DFT results

WC run on Ga2AlAsSb2 [Imm2], (010) surface, 4.2 Å film (remark: doubtful: it includes the strain energy of another functional's geometry) finished: surface energy per unit area = 0.5 J m⁻²
LDA run on titanium cobalt silicide (TiCoSi) [Pnma], (100)-oriented surface, 12.2 Å thick layer (remark: doubtful: it includes the strain energy of another functional's geometry) finished: surface energy per unit area = 3.0 J m⁻²
PBE run on Ni-Ag-In compound NiAgIn4 [I422], (100)-oriented surface, 10.2 Å thick layer finished: surface energy per unit area = 0.5 J m⁻²
PBE run on scandium cadmium indium oxide (ScCdInO4) [R3m], (11-20)-oriented surface, 3.5 Å thick layer finished: surface energy per unit area = 0.8 J m⁻²
PBE run on CaGeSi [R3m], (11-20)-oriented surface, 5.9 Å thick layer finished: surface energy per unit area = 0.8 J m⁻²
PET-OMAD-S (machine-learned potential) run on CdS [P63/mmc], (11-20) surface, 3.8 Å film finished: surface energy per unit area = 0.2 J m⁻²
PBE run on cesium molybdenum thallium fluoride (Cs2MoTlF6) [Fm-3m], (110)-oriented surface, 10.1 Å thick layer finished: surface energy per unit area = 0.2 J m⁻²
r2SCAN run on nickel silicide (NiSi) [Pmmn], (110)-oriented surface, 11.0 Å thick layer (remark: doubtful: it includes the strain energy of another functional's geometry) finished: surface energy per unit area = 1.0 J m⁻²
r2SCAN run on C49 TiSi2 [Cmcm], (001)-oriented surface, 7.1 Å thick layer finished: surface energy per unit area = 1.7 J m⁻²
PBE run on hafnium cobalt nickel silicide (HfCoNiSi2) [I-4m2], (100)-oriented surface, 7.4 Å thick layer (remark: doubtful: it includes the strain energy of another functional's geometry) finished: surface energy per unit area = 2.5 J m⁻²
PET-MAD-S 1.6 (machine-learned potential) run on Ti-Ga-Al compound Ti6GaAl5 [C2/m], (001)-oriented surface, 17.8 Å thick layer finished: surface energy per unit area = 1.9 J m⁻²
r2SCAN run on ZrN [P63/mmc], (10-10) surface, 11.1 Å film finished: surface energy per unit area = 2.2 J m⁻²